DFT results

At the r2SCAN level, the (11-20) ordered In₀.₂Ga₀.₈As₀.₆Sb₀.₄ surface (space group R3m, #160) (6.3 Å thick film) shows a specific surface energy of 0.60 J/m². According to r2SCAN+D3(BJ), the (010) Cu₂ZnSiS₃Se surface (space group Cm, #8) (14.8 Å thick film) (remark: doubtful: it includes the strain energy of another functional's geometry) has a specific surface energy of 0.79 J/m². According to PBEsol, Co-site Pd in Ti₂CoGa (space group P4/mmm, #123) (1 out of 8) has an average DOS within approximately ±0.4 eV of the Fermi level of 1.008 states/eV per atom. At the PBEsol level, palladium monoselenide (space group R3m, #160) shows a calculated band gap of 0.00 eV. In experiments on PdSe (P42/m), the band gap is 0.2 eV (thermal gap). At the r2SCAN level, the (110) CaLa₄Ag₅ surface (space group P4/mmm, #123) (5.2 Å thick film) shows a specific surface energy of 0.78 J/m². At the PBEsol level, the (100) ramsdellite titanium(IV) oxide surface (9.4 Å thick film) shows a specific surface energy of 0.57 J/m². In the lab, TiO2 (rutile, P42/mnm) shows a mean surface energy of 2.2 J/m² (surface enthalpy). According to GAM, P-site Sb in LaPS (space group Pnma, #62) (1 out of 8) (remark: doubtful: it includes the strain energy of another functional's geometry) has a substitutional energy of 0.63 eV. According to r2SCAN+SOC, Pd3Ni4Ge4 (space group Imm2) has an average DOS within approximately ±0.4 eV of the Fermi level of 0.407 states/eV per atom. According to r2SCAN, Mg2LaZn2 (space group I4/mmm) has a calculated band gap of 0.00 eV. At the LAK level, Hf-site Ta in a sheet of HfSHBr (1 out of 9) (remark: doubtful) shows a vacuum work function of 4.97 eV. At the HSE06 level, neutral antisite Ti on the Al sublattice in LaTiAlGe₂ (space group I-4m2, #119) (relative to the pure elements, supercell of 25 atoms) (remark: doubtful: it includes the strain energy of another functional's geometry) shows a defect formation energy of -0.43 eV. At the r2SCAN level, the (010) Y₆AsSb₅ surface (space group C2/m, #12) (19.3 Å thick film) shows a vacuum work function of 4.13 eV. According to PBEsol, the (10-10) PtAg surface (space group P-3m1, #164) (9.6 Å thick film) (remark: doubtful: the cells may differ in a second way, such as a distortion that only some of them made, so their differences needn't come from the stated change) has an average DOS within approximately ±0.2 eV of the Fermi level of 0.746 states/eV per atom. According to PBEsol, Pd-site Ag in Mg₄Pd₃ (space group R-3, #148) (1 out of 12) (remark: doubtful) has an average DOS within approximately ±0.4 eV of the Fermi level of 0.376 states/eV per atom. According to AM05, the (110) ScAgCuIn surface (space group F-43m, #216) (11.5 Å thick film) has a vacuum work function of 3.84 eV. According to PBEsol, a neutral Sb vacancy in YPb₂SbO₆ (space group C2/m, #12) (relative to the pure elements, supercell of 40 atoms) has a defect formation energy of 10.12 eV. At the HSE06 level, Co-site Sc in dicobalt boride (space group I4/mcm, #140) (1 out of 16) (remark: doubtful: the cell isn't fully relaxed) shows a substitutional energy of -0.88 eV. At the HSE06 level, NbW2Mo (space group F-43m) shows an average DOS within approximately ±0.4 eV of the Fermi level of 0.390 states/eV per atom. According to r2SCAN, Fe₃Ga (space group Pm-3n, #223) has an average DOS within approximately ±0.4 eV of the Fermi level of 0.519 states/eV per atom, a spin polarization ratio near the Fermi energy of -24.93 % and a max. atomic spin moment ms of 2.564 Bohr magnetons. Experiment gives Fe3Ga (Fm-3m) an ordered moment of 2.18 μB (for Fe, 298 K, site D). According to r2SCAN, Nb-site Na in fergusonite yttrium orthoniobate (1 out of 4) has a substitutional energy of 12.50 eV. According to EAM (force field), TaTi₃Mo₂ (space group P4/mmm, #123) has a Hill shear modulus of 65.27 GPa, a Young's modulus E in the Hill approximation of 172.6 GPa, a stiffness matrix element C11 of 234.4 GPa, a stiffness matrix element C12 of 138.8 GPa, a stiffness matrix element C13 of 135.2 GPa and a stiffness matrix element C33 of 182.5 GPa. At the r2SCAN+SOC level, neutral interstitial Ca in SrCa₂Zn₂Si₂ (space group R-3m, #166) (relative to the pure elements, supercell of 28 atoms) (remark: doubtful: it includes the strain energy of another functional's geometry) shows a defect formation energy of 1.90 eV. At the r2SCAN level, neutral interstitial N in Hf₃N₂O₃ (space group Cmc2₁, #36) (32-atom supercell) shows a calculated electronic gap between occupied and empty levels of 1.162 eV. At the PBEsol level, Ti₅NbAl₆ (space group Immm, #71) shows a bulk modulus B of 126 GPa.